Simulation summary

Calculations on an ordered monolayer of the carboxylic acid C13H26O2 (R-COOH → RCOO* + H*, R = dodecyl, H* on a surface anion) on unpassivated (110) face of rutile-structured TiO2 (2.61 molecules per nm², 1 per cell) with r²SCAN+rVV10 on rev-vdW-DF2 geometries (remark: this kind of calculation missed its lab check; sensitive to the slab's thickness; such changes were mostly too negative) yield a coating-induced vacuum level shift without band bending of -1.50 eV.

Calculations on an ordered monolayer of the amine C4H11N (R-NH2 → RNH2*, R = butyl) on bare Rh(111) (5.36 molecules per nm², 1 per cell) with rev-vdW-DF2 (remark: this kind of calculation missed its lab check; such changes were mostly too negative) yield a Φ_coated − Φ_uncoated of -3.37 eV.

With BEEF-vdW on rev-vdW-DF2 geometries, we obtain for an ordered monolayer of the thiol C4H10S (R-SH → RS* + ½ H2, R = butyl) on bare Al(111) (3.63 molecules per nm², 1 per cell) (remark: this kind of calculation missed its lab check; such changes were mostly too negative; a thicker slab binds a little more weakly) a Φ_coated − Φ_uncoated of -0.78 eV.

With optB88-vdW on rev-vdW-DF2 geometries, we obtain for an ordered monolayer of the phosphonic acid C8H19O3P (R-PO(OH)2 → RPO3* + H2, R = octyl) on bare Ni(111) (4.81 molecules per nm², 1 per cell) (remark: this kind of calculation missed its lab check; such changes were mostly too negative; noisy by about 0.05 eV) a Φ_coated − Φ_uncoated of -1.14 eV.

With rev-vdW-DF2, we obtain for an ordered monolayer of the alkyne C14H26 (R-C≡CH → RCC* + ½ H2, R = dodecyl) on pristine (111) facet of Pt (4.28 molecules per nm², 2 per cell) (remark: this kind of calculation missed its lab check; such changes were mostly too negative) a Φ_coated − Φ_uncoated of -2.48 eV.

Calculations on an ordered monolayer of the carboxylic acid C8H8O2 (R-COOH → RCOO* + H*, R = benzyl, H* on a surface anion) on bare (001)-oriented monoclinic HfO2 surface (2.53 molecules per nm², 2 per cell) with r²SCAN+rVV10 on rev-vdW-DF2 geometries (remark: this kind of calculation missed its lab check; such changes were mostly too negative; the surface may rebuild to a lower form; includes a rearrangement of the surface) yield a coating-induced vacuum level shift without band bending of -1.53 eV.

Calculations on an ordered monolayer of the carboxylic acid C11H5F17O2 (R-COOH → RCOO* + ½ H2, R = 1H,1H,2H,2H-perfluorodecyl) on clean RuAl(110) (2.28 molecules per nm², 2 per cell) with optB88-vdW on rev-vdW-DF2 geometries (remark: this kind of calculation missed its lab check; r2SCAN+rVV10's magnetism here may be an artefact; such changes were mostly too negative; noisy by about 0.05 eV) yield a Φ_coated − Φ_uncoated of -0.43 eV.

Calculations on an ordered monolayer of the thiol C2H6S (R-SH → RS* + H*, R = ethyl, H* on a surface anion) on clean GaN(10-10) (2.43 molecules per nm², 2 per cell) with r²SCAN+rVV10 on rev-vdW-DF2 geometries (remark: this kind of calculation missed its lab check; such changes were mostly too negative) yield a coating-induced vacuum level shift without band bending of -0.72 eV.